DFT results

Formula, System, Functional, Remark, ΔG°(25 °C) [kJ/mol]
"the aqueous conversion of [MoO3F2(H2O)]²⁻ (distorted octahedral, singlet) to [MoO3F2]²⁻ (trigonal bipyramidal, singlet)", balanced by liquid water, ωB97M-V/SMD//B3LYP-D4 with no outer waters, not checked against measurements, -13.1
"aqueous conversion of [Ru(HPO4)(H2O)5]⁺ (octahedral, doublet, ligand bound by 1 phosphoryl O, protonated at phosphoryl O) to [Ru(H2PO4)(OH)(H2O)4]⁺ (octahedral, doublet, ligand bound by 1 phosphoryl O, protonated at phosphoryl O ×2)", "balanced by liquid water; ligand, in any protonation state: phosphate", LC-ωPBE-D3(BJ)/SMD//B3LYP-D4 with no outer waters, not checked against measurements, -7.4
"aqueous conversion of [Ga(HO2)3(H2O)2] (trigonal bipyramidal, singlet, ligand bound by 3 O, protonated at O ×3) to [Ga(HO2)2(H2O2)(OH)(H2O)] (trigonal bipyramidal, singlet, ligand bound by 2 O and 1 OH, protonated at O ×3 and coordinated O)", "balanced by liquid water; ligand, in any protonation state: peroxide", r2SCAN-D4/SMD//B3LYP-D4 with no outer waters, not checked against measurements, 4.9
"aqueous conversion of [Ge(C4H4O6)(OH)3(H2O)]⁻ (distorted octahedral, singlet, ligand bound by 1 alcohol O and 1 carboxyl O, protonated at alcohol O and carboxyl O) to [Ge(C4H4O6)(OH)3]⁻ (trigonal bipyramidal, singlet, ligand bound by 1 alcohol O and 1 carboxyl O, protonated at alcohol O and carboxyl O)", "balanced by liquid water; ligand, in any protonation state: L-tartrate", LC-ωPBE-D3(BJ)/SMD//B3LYP-D4 with no outer waters, not checked against measurements, -23.5
"aqueous conversion of [Fe(C2H8N2)(H2O)4]²⁺ (octahedral, quintet, ligand bound by 2 amine N) to [Fe(C2H8N2)(H2O)5]²⁺ (octahedral, quintet, ligand bound by 1 amine N)", "balanced by liquid water; ligand, in any protonation state: ethylenediamine", ωB97M-V/SMD//B3LYP-D4 with no outer waters, not checked against measurements, 36.5
"aqueous conversion of [Cu(C10H12N2O8)(H2O)]³⁻ (distorted trigonal bipyramidal, singlet, ligand bound by 2 amine N and 2 carboxyl O) to [Cu(C10H12N2O8)]³⁻ (trigonal bipyramidal, singlet, ligand bound by 2 amine N and 3 carboxyl O)", "balanced by liquid water; ligand, in any protonation state: ethylenediaminetetraacetate", LC-ωPBE-D3(BJ)/SMD//B3LYP-D4 with no outer waters, not checked against measurements, -11.1
"aqueous conversion of [Ru(C5H8NO4)(OH)(H2O)3]⁺ (octahedral, doublet, ligand bound by 1 amine N and 1 carboxyl O, protonated at carboxyl O) to [Ru(C5H7NO4)(H2O)3]⁺ (octahedral, doublet, ligand bound by 1 amine N and 2 carboxyl O)", "balanced by liquid water; ligand, in any protonation state: L-glutamate", PBE0-D3(BJ)/SMD//B3LYP-D4 with no outer waters, not checked against measurements, -6.6
"aqueous conversion of [In(C3H4N2)(H2O)5]³⁺ (octahedral, singlet, ligand bound by 1 ring N, protonated at ring N) to [In(C3H4N2)(H2O)6]³⁺ (pentagonal bipyramidal, singlet, ligand bound by 1 ring N, protonated at ring N)", "balanced by liquid water; ligand, in any protonation state: imidazole", r2SCAN-D4/SMD//B3LYP-D4 with no outer waters, not checked against measurements, 14.4
"the aqueous conversion of [MoO2(C6H5O2)2] (distorted octahedral, singlet, ligand bound by 2 phenolic O and 2 phenolic OH, protonated at coordinated phenolic O ×2) to [MoO(C6H4O2)(C6H5O2)(OH)] (octahedral, singlet, ligand bound by 3 phenolic O and 1 phenolic OH, protonated at coordinated phenolic O)", "balanced by liquid water; ligand, in any protonation state: catecholate", LC-ωPBE-D3(BJ)/SMD//B3LYP-D4 with no outer waters, not checked against measurements, 11.3
"aqueous conversion of [Fe(CH2N5)(H2O)5]⁺ (octahedral, quintet, ligand bound by 1 ring N) to [Fe(CH2N5)(H2O)4]⁺ (trigonal bipyramidal, quintet, ligand bound by 1 ring N)", "balanced by liquid water; ligand, in any protonation state: 5-aminotetrazolate", LC-ωPBE-D3(BJ)/SMD//B3LYP-D4 with no outer waters, not checked against measurements, 5.5
"aqueous conversion of [Cu(C4H5NO4)(H2O)3] (octahedral, doublet, ligand bound by 1 amine N and 2 carboxyl O) to [Cu(C4H5NO4)(H2O)] (square planar, doublet, ligand bound by 1 amine N and 2 carboxyl O)", "balanced by liquid water; ligand, in any protonation state: iminodiacetate", PBE0-D3(BJ)/SMD//B3LYP-D4 with no outer waters, not checked against measurements, -4.1
"aqueous conversion of [In(C6H12NO4)(H2O)3]²⁺ (capped octahedral, singlet, ligand bound by 2 alcohol OH, 1 amine N and 1 carboxyl O, protonated at coordinated alcohol O ×2) to [In(C6H12NO4)(H2O)4]²⁺ (capped trigonal prismatic, singlet, ligand bound by 1 alcohol OH, 1 amine N and 1 carboxyl O, protonated at alcohol O and coordinated alcohol O)", "balanced by liquid water; ligand, in any protonation state: bicinate", LC-ωPBE-D3(BJ)/SMD//B3LYP-D4 with no outer waters, not checked against measurements, 40.4